Ba2HfZrO6 [Fm-3m]
functional: RS-DDH
calculated band gap E<sub>g</sub>: 5.29 eV